Computed values

Within HSE06 hybrid DFT, PtCo₄W (F-43m) (remark: doubtful) is found to have a formation energy of -0.08 eV atom⁻¹. InZn₂Sb₂ (I4/mmm) was studied in rMS-RPBEl (remark: doubtful: it includes the strain energy of another functional's geometry), where its formation energy equals 0.06 eV atom⁻¹. Fe2PtB2 (P4/mbm) was studied in r2SCAN meta-GGA (remark: doubtful), where its formation energy equals -0.15 eV atom⁻¹. TaScS₄ (P2/m) was studied in HSE06+D3(BJ), where its formation energy equals -1.60 eV atom⁻¹. Ti2CrPt9 (P4/mmm) was studied in MACE-MPA-0 (machine-learned potential), where its formation energy equals -0.67 eV atom⁻¹. Within PET-OMat-S (machine-learned potential), ZnMg₂HgTe₄ (Pmm2) is found to have a formation energy of -0.59 eV atom⁻¹. Zn₄SbP₃Cl₄ (Cm) was studied in r²SCAN+D3(BJ), where its formation energy equals -0.77 eV atom⁻¹. VKCs₂Cl₆ (Fm-3m) was studied in r2SCAN meta-GGA, where its formation energy equals -2.04 eV atom⁻¹. Sn₃NiSr (I4mm) was studied in r2SCAN meta-GGA, where its formation energy equals -0.45 eV atom⁻¹. GaAuPd₂ (P4₂/mmc) was studied in r2SCAN meta-GGA, where its formation energy equals -0.42 eV atom⁻¹. Pb3HgZn3S7 (R3m) was studied in HSE06 hybrid DFT, where its formation energy equals -0.52 eV atom⁻¹. Within GGA-PBEsol, Ga₂LaSi₂ (P-3m1) is found to have a formation energy of -0.38 eV atom⁻¹. AgMgBa₆ (I4/mmm) was studied in GGA-PBEsol, where its formation energy equals -0.04 eV atom⁻¹. Within HSE06 hybrid DFT, UGeTe (I4/mmm) is found to have a formation energy of -1.00 eV atom⁻¹. Ag3Ga2 (P-3m1) was studied in r2SCAN meta-GGA, where its formation energy equals 0.08 eV atom⁻¹. AlFe₂Ta (P4/mmm) was studied in RPA@PBEsol (remark: doubtful: it includes the strain energy of another functional's geometry), where its formation energy equals -0.31 eV atom⁻¹. CuCPS (R3m) was studied in MS2, where its formation energy equals 0.65 eV atom⁻¹. Within HSE06 hybrid DFT, Cu₂NiCo₃ (Amm2) (remark: doubtful: it includes the strain energy of another functional's geometry) is found to have a formation energy of 0.04 eV atom⁻¹. Within r2SCAN meta-GGA, Pd₃PtGe₂Si₂ (P4mm) (remark: doubtful: it includes the strain energy of another functional's geometry) is found to have a formation energy of -0.44 eV atom⁻¹. Within GGA-PBEsol, TiAsO4F (C2/m) is found to have a formation energy of -2.23 eV atom⁻¹. Within optB88-vdW, AgGe₂P₃ (Cc) (remark: doubtful: it includes the strain energy of another functional's geometry) is found to have a formation energy of 0.03 eV atom⁻¹. Within r2SCAN meta-GGA, NbPb₂O₄ (I4/mmm) is found to have a formation energy of -1.83 eV atom⁻¹. ZrCoSn (P-62m) was studied in r2SCAN meta-GGA, where its formation energy equals -0.43 eV atom⁻¹. Cd3HgS2Se2 (R3m) was studied in r2SCAN meta-GGA, where its formation energy equals -0.62 eV atom⁻¹. Co2NiAgAl4 (Pmm2) was studied in MACE-MPA-0 (machine-learned potential), where its formation energy equals -0.41 eV atom⁻¹. ordered In₀.₂₅Al₀.₇₅Te (P6₃mc) was studied in rev-vdW-DF2, where its formation energy equals -0.34 eV atom⁻¹. Pd₆Ba₂GeAs (R-3m) was studied in HSE06 hybrid DFT, where its formation energy equals -0.84 eV atom⁻¹. Within PET-MAD-S 1.6 (machine-learned potential), HfPtGe (P63mc) is found to have a formation energy of -0.98 eV atom⁻¹. Pb2CdSnSe4 (R-3m) was studied in SevenNet-l3i5 (machine-learned potential), where its formation energy equals -0.51 eV atom⁻¹. BaPdP2 (Cmcm) was studied in r²SCAN+SOC (remark: doubtful: it includes the strain energy of another functional's geometry), where its formation energy equals -0.88 eV atom⁻¹. Within TM, TeSeO₄ (P-1) (remark: doubtful: it includes the strain energy of another functional's geometry) is found to have a formation energy of -0.90 eV atom⁻¹. Within optPBE-vdW, BiMg₂KNaSb (Aem2) is found to have a formation energy of -0.53 eV atom⁻¹.